With optB88-vdW//rev-vdW-DF2, we obtain for the elementary step HCOOH* → COOH* + H* on the Ru(10-15) surface precovered by 1.2 chd nm⁻² (1.69 nm² cell, chd: 1,3-cyclohexadiene) (remark: the same calculation in rev-vdW-DF2 missed its lab check on clean surfaces' barriers; the clean surface was searched harder than the layer; the saddle is mainly another motion than the bond's breaking; the clean surface's cell may differ in width; the clean surface's value is doubtful) an energy of the transition state less that on the clean surface, both relative to the gas of 0.13 eV. With r2SCAN+rVV10, we obtain for the band of the symmetric N-H stretch of weakly hydrogen-bonded NH2 bonded to Al (2 modes per cell) at the reacting site after the step N-H* + N-Hf(NH2)3* → (N)2Hf(NH2)2* + NH3 (earlier: HfCl4 binds at N-H and loses Cl as HCl, then NH3 replaces the grafted group's Cl with NH2, releasing HCl (three times)) on AlN(10-10) slab with a single H adsorbed on every top-layer N and a single NH$_2$ on every top-layer Al (0.9 nm² surface cell) (remark: the product may have lower forms; rough for a hydrogen-bonded group) an anharmonic wavenumber (Morse estimate) of 3328 cm-1. With HSE06 on r2SCAN geometries, we obtain for a Ga atom (bonded to 4 O; 2.39 Å from the defect) at an O vacancy holding two H (charge +2; as one H on metal and a hydroxyl; the missing O was bonded to 3 Ga; nearest metals Ga at 1.7 Å, Ga at 2.1 Å, Ga at 2.9 Å, Ga at 3.3 Å and Ga at 3.4 Å) in a-Ga$_2$O$_3$ (remark: such values missed their lab check; a learned potential made the glass) a quadrupole coupling C_Q of ⁷¹Ga of 33.0 MHz. With r²SCAN, we obtain for H at an interstitial site adjacent to a Ga-for-Sn substitution in rutile SnO$_2$ in P4$_2$/mnm (charge 0, Cs symmetry, atom: the defect's H, with 1 O as neighbours) a single-atom (Einstein) wavenumber (stiffest axis, with all other atoms held) of 3348 cm-1, a single-atom (Einstein) wavenumber (middle axis, with all other atoms held) of 1051 cm-1 and a single-atom (Einstein) wavenumber (softest axis, with all other atoms held) of 840 cm-1. With HSE06 on r2SCAN+rVV10 geometries, we obtain for wurtzite GaN:Mg (18.8% of cation sites) with compensating N vacancies (6.25% of N sites) (σ = 0, Ga$_{39}$Mg$_9$N$_{45}$ SQS (one configuration), homogeneous P reversal, wurtzite → h-BN-like → inverted wurtzite) (remark: a structure wasn't relaxed in its final electronic state; a structure has almost no gap, so the k-mesh may be too coarse) a calculated band gap (at the transition state) of 0.24 eV. With optB86b-vdW on r2SCAN geometries, we obtain for gallium impurity atoms dissolved in tetragonal Nb$_4$N$_3$ in I4/mmm (rich limits from the elemental reference phases or the onset of spontaneous vacancy formation, neglecting secondary compound phases) (remark: not checked against measurements) an equilibrium activation energy of diffusion as an interstitial, from its most stable site (Nb-rich) of 4.58 eV and an equilibrium activation energy of diffusion as an interstitial, from its most stable site (N-rich) of 6.59 eV. With r²SCAN, we obtain for an O atom (bonded to 2 Ga and 1 Zn; 3.50 Å from the defect) at an O vacancy (charge +2; the missing O was bonded to 2 Ga and 1 Zn; nearest metals Ga at 1.9 Å, Ga at 2.0 Å, Zn at 2.0 Å, Zn at 3.2 Å and Ga at 3.3 Å) in non-crystalline Ga-Zn oxide of metal composition Ga:Zn = 2:1 (remark: not checked against measurements; a learned potential made the glass; includes a lasting rearrangement of the glass; without the cell's charged background, about 0.2 eV higher per unit of positive charge; with the core hole its sign may differ) an initial-state O 1s binding-energy shift (relative to its element's mean in the defect-free film) of 0.15 eV and an initial-state O 1s binding-energy shift (relative to the same atom without the defect) of -0.09 eV. With PBEsol ΔSCF on r2SCAN geometries, we obtain for an O atom (bonded to 1 H at 0.99 Å and 3 Hf at 2.23 to 2.66 Å; bonded to the added H; 2.8 Å into the amorphous HfO2 from the electrode's outer plane) at H on O's site (1.9 Å into the amorphous HfO2 from the electrode's outer plane) in a stack of pair of Pt(111) electrodes separated by amorphous HfO$_2$ (remark: atoms' shifts narrowly missed their lab check; one small model of the interface; the stack has a lower, rebuilt form; includes a wider rearrangement of the stack; atoms move off their sites; the shift's zero is unsure by a few tenths of an eV) a core-level O 1s binding-energy shift (relative to the mean line 3 to 5.5 Å from the metal in the amorphous HfO2 without the defect) of 0.81 eV, an initial-state part of the O 1s shift (relative to the mean line 3 to 5.5 Å from the metal in the amorphous HfO2 without the defect) of 0.83 eV and a final-state (screening) part of the O 1s shift (relative to the mean line 3 to 5.5 Å from the metal in the amorphous HfO2 without the defect) of -0.02 eV. With ωB97M-V//ωB97X-D3(BJ), we obtain for the gas-phase protolysis Nb(N(CH$_3$)$_2$)5 + H$_2$O$_2$ → Nb(N(CH$_3$)$_2$)4(OOH) + HN(CH$_3$)$_2$ (remark: this method missed its lab check on transition metals' reaction enthalpies) a reaction enthalpy at 298 K of -72.6 kJ/mol, a Gibbs energy of reaction at 100 °C and 1 bar of -80.1 kJ/mol, a Gibbs energy of reaction at 200 °C and 1 bar of -81.6 kJ/mol, a Gibbs energy of reaction at 300 °C and 1 bar of -83.0 kJ/mol and a Gibbs energy of reaction at 400 °C and 1 bar of -84.3 kJ/mol. With PBEsol on rescaled r2SCAN geometries, we obtain for (100) cleavage of cubic MgAl$_2$O$_4$ in Fd-3m (spinel-type, cut at an interplanar gap of 0.90 Å giving O and Mg terminations on the two faces) (remark: not checked against measurements) a peak traction (in rigid separation, estimated at r2SCAN's peak opening) of 31.1 GPa. Calculations on the reaction As-Se + HF → As-F + H-Se of one molecule with one As-Se bond in As$_2$Se$_3$ (amorphous) (local geometry of one site selected for a low transition state: As–Se 2.41 Å, As–Se–As 89°, 3 Se nearest neighbours at the attacked As, 2 As at the leaving Se) with PBE0-D3(BJ) on r2SCAN+rVV10 geometries (remark: the same calculation in r2SCAN+rVV10 missed its lab check on reaction energies; a learned potential made the glass) yield a reaction energy (from the free gas and the empty glass, negative if favourable) of 0.26 eV. With LDA, we obtain for a bilayer of MoSSe (S-Mo-Se from the bottom) on MoSSe (Se-Mo-S from the bottom) in AbA BcB stacking (under a vertical pressure of 4 GPa, sites lettered from the bottom, anions in capitals) (remark: not checked against measurements) a valence band maximum relative to the vacuum above of -4.483 eV and a conduction band minimum relative to the vacuum above of -4.037 eV. Calculations on an Au-for-Zr substitution in tetragonal ZrSiO$_4$ in I4$_1$/amd with HSE06 yield a lowest stable charge of -3 e. With r2SCAN ΔSCF on r2SCAN+rVV10 geometries, we obtain for an N atom (in a molecule with no bond to the surface; bonded to 3 Si) of intact adsorbed trisilylamine on amorphous Al2O3 with 7.2 OH per nm² (coverage 0.90 per nm²) (remark: its lab check passed, but had no case like this; one small patch, and a learned potential made the glass; the surface is metastable, as it has a lower form) a core-level N 1s binding energy (from the vacuum level of the adsorbate-free surface, calibrated to one measured line) of 402.61 eV. With HSE06 on r2SCAN geometries, we obtain for an O atom (bonded to 1 In and 2 Ga; 3.67 Å from the defect) at interstitial H (charge +1; as a hydroxyl; nearest metals In at 2.5 Å, In at 2.6 Å, In at 2.8 Å, Ga at 2.9 Å and In at 3.0 Å) in non-crystalline In-Ga oxide of metal composition In:Ga = 2:1 (remark: such values missed their lab check; a learned potential made the glass; includes a lasting rearrangement of the glass) a quadrupole coupling C_Q of ¹⁷O of 5.91 MHz. Calculations on the reaction O-GeCl3* + H2O → O-GeCl2(OH)* + HCl (co-reactant's ligand exchange; following O-H* + GeCl4 → O-GeCl3* + HCl; the grafted Ge is bonded to one O of the surface) on α-cristobalite SiO$_2$(101) surface with 4.9 single silanol groups/nm² (cell area 1.63 nm²) with r2SCAN+rVV10 yield a length of the new Ge-O bond in the product of 1.75 Å and a length of the new H-O bond in the product of 0.97 Å. Calculations on the etch step (*Si)3Si(OH) + HCl(g) → (*Si)2SiCl(OH) + *SiH (HCl breaking the Si-Si back bond) on OH-Si(111) (every atop Si site bearing one OH) (cell area 1.15 nm²) with r2SCAN+rVV10 (remark: a proton is already shared or passed in the adsorbed state) yield a zero-point correction to the adsorption energy before reaction of 0.03 eV. With PBE0-D3(BJ)/SMD//B3LYP-D4, we obtain for the aqueous cleavage of the Si-Cl bond of Si(SiH3)3-Cl (a cluster model of silicon after a halogen's etch) by HO2⁻ (keeping its O-O bond) (3 extra explicit H2O, [etchant] = 1 M, associative pathway) (remark: this method missed its lab check; no saddle was found, so a constrained structure stands in for it; in ωB97M-V/SMD it lies below a neighboring minimum, so is no barrier from that side) a Gibbs energy of the second transition state relative to the separated reactants (Si-Cl breaks, 25 °C) of -47.3 kJ/mol. With r2SCAN+rVV10, we obtain for polar orthorhombic (Pca21) ZrO2 with Ga on 12.5% of the cation sites and compensating vacancies on 3.12% of the O sites ((111) film at 0% biaxial strain, one quasi-random Zr28Ga4O62 cell, single domain, axis 1 the long one and 3 along the polarization as counted from fluorite) (remark: not checked against measurements; the polar phase is strongly distorted) an elastic constant C44 of 64 GPa, an elastic constant C55 of 51 GPa and an elastic constant C66 of 65 GPa. With r2SCAN+rVV10, we obtain for a short-circuited TiC(110)/Hf$_{0.5}$Zr$_{0.5}$O$_2$(001)/TiC(110) capacitor with a ferroelectric Pca2_1 film (8 cation planes thick, ordered alloy, rock-salt TiC strained to fit the film, single domain, polarization counted from cubic fluorite) (remark: this method missed its lab check; an electrode reconstructed; an interface reacted; includes any change in the interface's bonding) a change in the electron barrier on polarization switching (pointing away from the electrode minus toward it) of 0.53 eV and an effective screening length of 0.050 Å. Calculations on an antiparallel bilayer of WGe2N4 in AbBcBbA BaAcAaB stacking (stacking listed bottom to top, anions in uppercase) with rev-vdW-DF2 with spin-orbit coupling (remark: not checked against measurements) yield a valence band maximum relative to the vacuum above (at 0.09 of the way from Γ to K) of -5.462 eV, a share of the valence band maximum on layer 1 from the bottom of 50 %, a share of the valence band maximum on layer 2 from the bottom of 50 %, a conduction band minimum relative to the vacuum above (at K) of -4.283 eV, a share of the conduction band minimum on layer 1 from the bottom of 50 % and a share of the conduction band minimum on layer 2 from the bottom of 50 %. Calculations on a Ga atom (bonded to 4 O; 3.84 Å from the defect) at an O vacancy (charge 0; the missing O was bonded to 3 Ga; nearest metals Ga at 1.6 Å, Ga at 1.7 Å, Ga at 2.3 Å, Ga at 2.9 Å and Ga at 3.1 Å) in non-crystalline In-Ga oxide of metal composition In:Ga = 1:2 with r²SCAN (remark: not checked against measurements; a learned potential made the glass; with the core hole its sign may differ) yield an initial-state Ga 1s binding-energy shift (relative to its element's mean in the defect-free film) of -0.14 eV and an initial-state Ga 1s binding-energy shift (relative to the same atom without the defect) of 0.12 eV. Calculations on Mo(PF$_3$)$_6$* → Mo(PF$_3$)$_5$* + PF$_3$* on Mo(110) precovered with 6.8 O atoms/nm² (supercell area of 1.75 nm²) with RPBE//rev-vdW-DF2 (remark: the reactant is unbound in this method, so this means little) yield an activation barrier from the adsorbed reactant of 1.50 eV. Calculations on polar orthorhombic (Pca21) HfO2 with Ti on 12.5% of the cation sites ((111) film at 0% biaxial strain, one quasi-random Hf28Ti4O64 cell, uniform polarization reversal with oxygen crossing the cation planes, through Pbcm) with LDA (remark: not checked against measurements) yield a switching barrier of 134.3 meV per formula unit, an energy of the reversed state relative to the start, with the dopants left in place of 0.0 meV per formula unit and a spontaneous polarization (half the charge switched along c) of 67.6 μC/cm².